Calculated properties

non-crystalline Ga-Zn oxide of metal composition Ga:Zn = 2:1, Ga atom (bonded to 4 O; 3.49 Å from the defect) at interstitial H (charge -1; as H on metal; nearest metals Ga at 1.6 Å, Ga at 2.0 Å, Ga at 2.5 Å, Ga at 3.1 Å and Zn at 3.4 Å) by LAK on r²SCAN geometries (remark: such values missed their lab check; a learned potential made the glass; usually not the lowest form at this charge; the sign means little, as η is near 1) -> ⁷¹Ga C_Q 15.9 MHz
non-crystalline In-Ga oxide of metal composition In:Ga = 1:5, Ga atom (bonded to 4 O; 3.95 Å from the defect) at an O vacancy (charge 0; the missing O was bonded to 1 In and 2 Ga; nearest metals In at 1.8 Å, Ga at 1.8 Å, Ga at 3.0 Å, Ga at 3.1 Å and Ga at 3.5 Å) by DFT-r2SCAN (remark: such values missed their lab check; a learned potential made the glass) -> ⁷¹Ga C_Q 17.0 MHz, EFG asymmetry parameter η 0.86
InGaZnO$_4$ (amorphous, quench rate = 3 K/ps), Ga atom (with a share of the trapped electrons; neighbours O at 1.91, 1.93 and 1.97 Å; nearest metal Zn at 2.42 Å; 3.77 Å from the defect) at interstitial H (charge -1; as a hydroxyl; nearest metals Zn at 2.5 Å, In at 2.6 Å, In at 2.7 Å, In at 2.7 Å and In at 2.7 Å) by DFT-r2SCAN (remark: such values missed their lab check; a learned potential made the glass; metals trap two of the electrons, and in HSE06 such forms are almost never as stable as charge +1; includes a lasting rearrangement of the glass) -> ⁷¹Ga C_Q -23.7 MHz, EFG asymmetry parameter η 0.66
non-crystalline Ga-Zn oxide of metal composition Ga:Zn = 5:1, Ga atom (bonded to 4 O; to 5 O without the defect; 3.95 Å from the defect) at an O vacancy (charge 0; the missing O was bonded to 3 Ga and 1 Zn; nearest metals Ga at 1.4 Å, Ga at 1.8 Å, Zn at 2.6 Å, Ga at 2.8 Å and Ga at 3.5 Å) by HSE06 on r²SCAN geometries (remark: such values missed their lab check; a learned potential made the glass; includes a lasting rearrangement of the glass) -> ⁷¹Ga C_Q 11.2 MHz